Calculated properties

r2SCAN meta-GGA run on SrZn2OTe2 in #160 finished: volume = 25.1 Å³ per atom